According to r2SCAN+SOC, the potassium rubidium copper bromide KRb5Cu2Br4 (space group No. 12) (lattice parameters set to KRb5Au2Br4 values) (remark: doubtful) has a hole mass (harmonic mean over directions) of 2.298 m_e. According to TASK, Na4CdAs2 (space group R-3m) (+2.4% biaxial strain in the (0001) plane, other dimensions held) has a hole mass (harmonic mean over directions) of 1.018 m_e. According to HLE16, the cesium thallium gallium oxide Cs3Tl2GaO6 (space group No. 12) (+1.5% equibiaxial strain in (010), other strain components zero) (remark: doubtful) has a hole mass (harmonic mean over directions) of 3.166 m_e. At the DFT-r2SCAN level, Tl2SeCl4Br2 (space group No. 139) ((001) plane strained biaxially by -1.5%) (remark: doubtful) shows a hole mass (harmonic mean over directions) of 2.268 m_e. According to DFT-r2SCAN, In2HfBr2I4 (space group No. 12) (+3% equibiaxial strain in (100), other strain components zero) (remark: doubtful) has a hole mass (harmonic mean over directions) of 0.985 m_e. According to DFT-PBEsol, Mg5PbSSe5 (space group No. 146) (lattice parameters set to Mg5HgSSe5 values) has a hole mass (harmonic mean over directions) of 1.010 m_e. According to DFT-r2SCAN, Zn2AsN3 (space group No. 36) has a hole mass (harmonic mean over directions) of 0.931 m_e. According to DFT-PBEsol, the magnesium gallium fluoride MgGaF5 (space group No. 15) has a hole mass (harmonic mean over directions) of 3.512 m_e. At the mBEEF level, lithium antimonate (space group No. 167) shows a hole mass (harmonic mean over directions) of 2.406 m_e. At the MS-PBEl level, Si2H2Cl4 (space group No. 14) (uniaxially strained by +1.5% along [001]) (remark: doubtful) shows a hole mass (harmonic mean over directions) of 7.734 m_e. According to GFN1-xTB (tight binding), B6As5Sb (space group No. 8) ((001) plane strained biaxially by +2%) has a hole mass (harmonic mean over directions) of 0.202 m_e, an energy relative to the unstrained cell of 10.31 meV/atom and a mean in-plane stress, positive in tension of 5.877 GPa. At the r2SCAN+D3(BJ) level, C6H18N8O6Te2 (space group No. 2) (remark: doubtful) shows a hole mass (harmonic mean over directions) of 5.694 m_e. At the PBEsol+D3(BJ) level, ordered Cs0.5K2.5P (space group No. 156) (remark: doubtful: the gap is so narrow that the bands may be inverted) shows a hole mass (harmonic mean over directions) of 1.773 m_e. According to rVV10, C38H40Cl6N6O2S2 (space group No. 2) has a hole mass (harmonic mean over directions) of 0.990 m_e. At the DFT-r2SCAN level, Cd3HgSe4 (space group Pmm2) shows a hole mass (harmonic mean over directions) of 0.151 m_e, a shear modulus (Hill average) of 14.86 GPa, a Young's modulus (Hill average) of 40.67 GPa, a Poisson's ratio (Hill average) of 0.369 and a longitudinal speed of sound in a polycrystal of 3.426 km/s. According to DFT-PBEsol, lithium niobite (space group No. 194) (uniaxially strained by +3% along [1-100]) has a hole mass (harmonic mean over directions) of 0.604 m_e, an energy relative to the unstrained cell of 9.738 meV/atom and a uniaxial stress, positive in tension of 11.20 GPa.